Simulation summary

compound & space group & theory & remark & result & measured \\
\hline
orthorhombic potassium lutetium nickel oxide (KLuNiO$_{3}$) & No. 63 & r2SCAN+U shifted to the HSE06 gap & - & refractive index n along [100] at λ = 589 nm 1.91; refractive index along the b axis at 589 nm 1.78; n (E ∥ c, λ = 589 nm) 1.96 & - \\
monoclinic NpCs$_{2}$O$_{2}$Br$_{4}$ & No. 12 & r2SCAN+rVV10 & - & E$_{f}$ -2.19 eV atom⁻¹ & - \\
monoclinic W$_{2}$RhPt$_{6}$ intermetallic & No. 12 & r²SCAN & - & plasma frequency ω$_{p}$ 5.16 eV; √⟨v_F²⟩ 4.47 ×10⁵ m/s; bulk resistivity × electron mean free path 8.84 ×10⁻¹⁶ Ω m²; plasma frequency along the direction where it is lowest 3.45 eV; largest principal plasma frequency 7.28 eV; product of bulk resistivity and mean free path (ρ$_{0λ}$) along the optimal axis 4.66 ×10⁻¹⁶ Ω m² & - \\
type-I clathrate Si & No. 223 & r²SCAN & - & electron effective mass m$_{n}$* (density of states) 2.6 mₑ; N$_{c}$ at 300 K 1e+20 per cm³; gap to the next-higher conduction band 0.00 eV; hole mass 0.79 mₑ; valence band DOS mass 2.1 mₑ; valence band effective density of states N$_{v}$ at 300 K 7.7e+19 per cm³ & Si (phase not stated): hole mass 0.16 m_e (lowest hole mass) \\
Y2MgRuC & P4/mmm & r²SCAN & - & EFG tensor eigenvalue V$_{zz}$ for Y -14.6 ×10²¹ V/m²; η of the EFG at Y 0.71; EFG tensor eigenvalue V$_{zz}$ for Mg -1.07 ×10²¹ V/m²; η of the EFG at Mg 0.00; absolute value of the nuclear quadrupole coupling constant of magnesium 5.15 MHz; highest-frequency Mg NQR line 1.54 MHz & - \\
LaRh2GaSi & I4mm & r²SCAN & - & plasma frequency ω$_{p}$ 4.40 eV; √⟨v_F²⟩ 5.01 ×10⁵ m/s; bulk resistivity × electron mean free path 14.8 ×10⁻¹⁶ Ω m²; plasma frequency along the direction where it is lowest 3.43 eV; largest principal plasma frequency 5.88 eV; product of bulk resistivity and mean free path (ρ$_{0λ}$) along the optimal axis 8.86 ×10⁻¹⁶ Ω m² & - \\
monoclinic MgCa$_{2}$TeO$_{6}$ & No. 14 & r2SCAN shifted to the HSE06 gap & - & zero-frequency electronic refractive index 1.83; electronic contribution to the dielectric constant 3.34; real part of the complex refractive index at 589 nm 1.85; birefringence Δn at long wavelengths 0.013; birefringence at 589 nm 0.013; Abbe number (ν$_{d}$) 50 & - \\
tetragonal europium magnesium hydride (EuMg$_{2}$H$_{6}$) & No. 123 & r²SCAN & - & normalized volume derivative of the magnetic moment, (V/M)(dM/dV) 0.00; B 44.8 GPa & - \\
FeSe2O5 & C2/c & r2SCAN+U & - & valence-band hole effective mass at an angle of 9° to the reciprocal axis c* 7.9 mₑ; effective hole mass along a direction 9° from the a axis 12 mₑ & - \\
hexagonal molybdenum oxide (MoO$_{3}$) & No. 191 & HSE & - & calculated energy gap 0.89 eV & MoO3 (Pnma): optical gap 3.1 eV (commercial sample, approximate, optical absorption edge) \\
tetragonal YRhInGa$_{4}$ intermetallic & No. 123 & r²SCAN & - & Rh–Ga nearest-neighbor distance 2.56 Å; In–Ga nearest-neighbor distance 3.05 Å; Y–Ga nearest-neighbor distance 3.05 Å & - \\
tetragonal Ba$_{2}$Au$_{3}$Zn$_{4}$Sn intermetallic & No. 115 & r²SCAN & - & mean atoms-in-molecules (AIM) basin volume for Ba 26.2 Å^3; mean atoms-in-molecules (AIM) basin volume for Au 28.4 Å^3; mean atoms-in-molecules (AIM) basin volume for Zn 17.0 Å^3; mean atoms-in-molecules (AIM) basin volume for Sn 27.0 Å^3 & - \\
tetragonal Y$_{2}$Pt$_{3}$AuGa$_{4}$ intermetallic & No. 115 & r²SCAN & - & reflectance at 450 nm 46 %; reflectance at 550 nm 56 %; reflectance at 633 nm 61 %; reflectance at 650 nm 61 % & - \\
tetragonal nickel tin phosphide (Ni$_{5}$SnP) & No. 123 & r²SCAN & - & mean atoms-in-molecules (AIM) basin volume for Ni 11.4 Å^3; mean atoms-in-molecules (AIM) basin volume for Sn 15.1 Å^3; mean atoms-in-molecules (AIM) basin volume for P 12.8 Å^3 & - \\
orthorhombic Ti$_{2}$RuPt$_{5}$ intermetallic & No. 55 & r²SCAN & - & unscreened free-electron (Drude) plasma energy 3.70 eV; unscreened plasma energy (minimum over polarisation directions) 3.61 eV; solar absorptivity of the opaque material 38 %; light transmittance τ$_{v}$ of a 10 nm layer 9 %; bandwidth of hyperbolic dispersion 0.00 eV; ⟨ε$_{2}$^inter⟩ (800–2500 nm) 35 & - \\
cubic Ho$_{4}$RhIn intermetallic & No. 216 & r²SCAN & - & unscreened free-electron (Drude) plasma energy 1.23 eV; lowest bulk plasmon energy 12.79 eV; solar absorptivity of the opaque material 43 %; light transmittance τ$_{v}$ of a 10 nm layer 25 %; ⟨ε$_{2}$^inter⟩ (800–2500 nm) 43 & - \\
tetragonal Cr$_{2}$NiRu intermetallic & No. 139 & r²SCAN & - & unscreened free-electron (Drude) plasma energy 4.50 eV; unscreened plasma energy (minimum over polarisation directions) 3.72 eV; lowest bulk plasmon energy 11.24 eV; solar absorptivity of the opaque material 33 %; light transmittance τ$_{v}$ of a 10 nm layer 14 %; bandwidth of hyperbolic dispersion 0.00 eV & - \\
orthorhombic hafnium copper carbide (Hf$_{3}$CuC) & No. 63 & r²SCAN & - & unscreened free-electron (Drude) plasma energy 2.86 eV; unscreened plasma energy (minimum over polarisation directions) 2.42 eV; lowest bulk plasmon energy 18.27 eV; −Re(ε)/Im(ε) at a wavelength of 633 nm 0.25; solar absorptivity of the opaque material 46 %; light transmittance τ$_{v}$ of a 10 nm layer 35 % & - \\
Na2Y2NpSe6 & C2/m & r2SCAN+rVV10 & - & mean atoms-in-molecules (AIM) basin volume for Na 9.6 Å^3; mean atoms-in-molecules (AIM) basin volume for Y 15.1 Å^3; mean atoms-in-molecules (AIM) basin volume for Np 20.1 Å^3; mean atoms-in-molecules (AIM) basin volume for Se 38.3 Å^3 & - \\
orthorhombic YNH$_{15}$B$_{3}$ & No. 36 & r2SCAN with spin–orbit coupling & - & r²SCAN bandgap including SOC 5.11 eV & - \\
orthorhombic silver copper sulfide (AgCuS) & No. 63 & r2SCAN shifted to the HSE06 gap & - & zero-frequency electronic refractive index 2.97; electronic contribution to the dielectric constant 8.85; real part of the complex refractive index at 589 nm 3.24; birefringence Δn at long wavelengths 0.289; birefringence at 589 nm 0.708; photon energy hν at the 1 per micron onset of direct absorption 1.31 eV & - \\
monoclinic Cs$_{3}$Br$_{3}$F & No. 12 & r2SCAN+rVV10 & - & electron effective mass m$_{n}$* (density of states) 15 mₑ; N$_{c}$ at 300 K 1.5e+21 per cm³; gap to the next-higher conduction band 3.19 eV; hole mass 4.9 mₑ; valence band DOS mass 6.3 mₑ; valence band effective density of states N$_{v}$ at 300 K 3.9e+20 per cm³ & - \\
Ag3CuF6 & R-3 & r²SCAN & elastically unstable & elastic stiffness constant C$_{15}$ 4.0 GPa & - \\
monoclinic cobalt iron bromide (CoFeBr$_{6}$) & No. 12 & r2SCAN+U+rVV10 & - & ⟨q$_{Bader}$⟩(Co) 1.20 e; ⟨q$_{Bader}$⟩(Fe) 1.47 e; ⟨q$_{Bader}$⟩(Br) -0.44 e & - \\
orthorhombic FeLiSe$_{4}$O$_{10}$ & No. 30 & HSE & - & largest absolute integrated magnetization in any Fe atomic sphere 4.08 μ_B & - \\
CsNiTc2O8 & P-1 & r2SCAN+U & - & electronic DOS at the Fermi energy 0.38 per eV per atom & - \\
tetragonal TaV$_{2}$Ru$_{3}$ intermetallic & No. 123 & r²SCAN & - & Fermi-level DOS projected onto Ta 5d orbitals (per eV per Ta atom) 0.51; Fermi-level DOS projected onto V 3d orbitals (per eV per V atom) 1.08; Fermi-level DOS projected onto Ru 4d orbitals (per eV per Ru atom) 0.48 & - \\
Ag3RuO3F3 & R3 & r²SCAN & - & fluorine 2p occupation number per atom 5.6; centre of gravity of the occupied F 2p states with respect to the Fermi energy -4.72 eV & - \\
Sn2GeI6 & P-31m & r2SCAN+rVV10 shifted to the HSE06 gap & - & calculated offset of the absorption onset above the band gap 0.27 eV; photon energy hν at the 10 per micron onset of direct absorption 3.03 eV; direct absorption coefficient at 589 nm 0.00 per μm; ideal solar conversion efficiency of a 0.5 micron thick PV cell without phonon-assisted absorption 10.2 % & - \\
monoclinic Y$_{3}$Mg$_{2}$Pd$_{4}$ intermetallic & No. 12 & r²SCAN & - & product of resistivity and electron mean free path along the least favourable axis 34.1 ×10⁻¹⁶ Ω m² & - \\
rhombohedral Ba$_{2}$Cu$_{3}$ intermetallic & No. 166 & r²SCAN & - & absorption cross section per unit volume of a small sphere in water from 400 to 700 nm 26 μm²/μm³; absorption cross section per unit volume of a small sphere in water from 700 to 1350 nm 10 μm²/μm³ & - \\
monoclinic La$_{2}$AuIn$_{2}$ intermetallic & No. 12 & r²SCAN & - & ⟨q$_{Bader}$⟩(La) 1.42 e; ⟨q$_{Bader}$⟩(Au) -1.41 e; ⟨q$_{Bader}$⟩(In) -0.72 e & - \\